Simulation summary

Q: What does AM05 give for Sn substituting for Al (site 1 of 4) in GaAl2AsSb2 (space group P3m1) (1 in 16) (remark: doubtful: the moment doesn't fit the electron count, so bands are partly filled on this k-mesh)?
A: The calculated occupied-unoccupied gap is 0.000 eV.

Task: estimate the GW (G₀W₀@r2SCAN) result for Fe substituting for Si (site 1 of 2) in B3Si (space group Imma) (1 in 8).
Answer: calculated occupied-unoccupied gap 0.083 eV

Q: What does HISS give for phosphorus incorporated on the selenium sublattice (site 2 of 3) in ordered In2S1.5Se1.5 (space group Cm) (1 in 9)?
A: The calculated occupied-unoccupied gap is 1.617 eV, the net magnetic moment of the simulation cell (spin only) is 1 μB and the highest spin magnetic moment among all atomic sites is 0.576 μB.

Task: estimate the GGA-PBEsol result for Ag2HgGeS2Se2 (space group Fmm2).
Answer: calculated occupied-unoccupied gap 0.000 eV

Task: estimate the HSE06 hybrid DFT result for a neutral magnesium-site vacancy (site 1 of 2) in Mg2ScVO6 (space group R3) (40-atom cell).
Answer: calculated occupied-unoccupied gap 2.185 eV, net magnetic moment of the simulation cell (spin only) 2 μB and highest spin magnetic moment among all atomic sites 0.629 μB

Task: estimate the mTASK result for bromine incorporated on the chlorine sublattice in Fr2NaTlCl6 (space group Fm-3m) (4.17% Br).
Answer: calculated occupied-unoccupied gap 3.129 eV

Q: What does EV93 give for chlorine incorporated on the tellurium sublattice (next to 5 Pb and 1 Sn) in Pb6SnTe7 (space group R-3) (1 in 14)?
A: The calculated occupied-unoccupied gap is 0.000 eV.

Q: What does r2SCAN+D3(BJ) give for a neutral selenium-site vacancy (site 2 of 2) in ZrSe2 (zirconium diselenide) (space group P63/mmc) (36-atom cell)?
A: The calculated occupied-unoccupied gap is 0.000 eV.

Q: What does HSE06 hybrid DFT give for aluminum incorporated on the germanium sublattice (site 1 of 11) in ordered Sn0.125Ge0.6875Si0.1875 (space group Pm) (2.27% Al)?
A: The calculated occupied-unoccupied gap is 0.000 eV.

Task: estimate the HSE06 hybrid DFT result for a neutral Sn-on-Ge antisite (site 6 of 6) in SnGe3 (space group C2/m) (32-atom cell).
Answer: calculated occupied-unoccupied gap 0.080 eV

Task: estimate the r2SCAN meta-GGA result for lead incorporated on the gallium sublattice (site 2 of 3) in ScIn2Ga3N6 (space group P3m1) (16.7% Pb).
Answer: calculated occupied-unoccupied gap 0.000 eV

Q: What does OFR2 give for nitrogen incorporated on the oxygen sublattice in SrRuOsO6 (space group P312) (16.7% N)?
A: The calculated occupied-unoccupied gap is 0.000 eV.

Q: What does rev-vdW-DF2 give for a neutral Ga vacancy in GaAlAsSb (space group P-4m2) (32-atom cell)?
A: The calculated occupied-unoccupied gap is 0.000 eV.

Q: What does TM give for neutral interstitial rhodium in BaRhO6I (space group P312) (27-atom cell)?
A: The calculated occupied-unoccupied gap is 0.493 eV.

Task: estimate the HSE06 hybrid DFT result for silicon incorporated on the phosphorus sublattice (next to 1 Al and 3 Ga) in Ga2AlBP4 (space group P3m1) (1 in 16).
Answer: calculated occupied-unoccupied gap 0.000 eV

Q: What does HSE06 hybrid DFT give for carbon incorporated on the gallium sublattice in TlSe-type In0.5Ga0.5Te (1 in 8)?
A: The calculated occupied-unoccupied gap is 0.000 eV.

Task: estimate the HSE06 hybrid DFT result for a neutral arsenic-site vacancy (site 5 of 6) in ordered In0.125Al0.875As (space group Pmm2) (32-atom cell).
Answer: calculated occupied-unoccupied gap 0.000 eV and highest spin magnetic moment among all atomic sites 0.054 μB

Q: What does GGA-PBEsol give for neutral germanium on the silicon site (site 2 of 4) in ordered Sn0.25Si0.25Ge0.5 (space group Cm) (32-atom cell)?
A: The calculated occupied-unoccupied gap is 0.000 eV.

Q: What does PBEsol+D3 give for ordered In0.875Ga0.125Te0.375Se0.625 (space group P3m1)?
A: The calculated occupied-unoccupied gap is 0.130 eV.

Task: estimate the GGA-PBEsol result for neutral interstitial arsenic in AlAs (aluminum arsenide) (54-atom cell).
Answer: calculated occupied-unoccupied gap 0.000 eV

Q: What does HISS+SOC give for stannite copper cadmium tin selenide?
A: The calculated occupied-unoccupied gap is 0.922 eV.

Q: What does HSE06 hybrid DFT give for a neutral N vacancy (site 4 of 7) in In2Ga6N7As (space group P3m1) (48-atom cell)?
A: The calculated occupied-unoccupied gap is 0.000 eV.

Task: estimate the GGA-PBEsol result for antimony incorporated on the mercury sublattice in CuHg2GaSe4 (space group I-42m) (1 in 8).
Answer: calculated occupied-unoccupied gap 0.000 eV

Task: estimate the PBE0-1/3 result for iodine incorporated on the chlorine sublattice (site 1 of 3) in CsCaMnCl6 (space group C2) (1 in 18).
Answer: calculated occupied-unoccupied gap 3.062 eV, net magnetic moment of the simulation cell (spin only) 12 μB and highest spin magnetic moment among all atomic sites 4.061 μB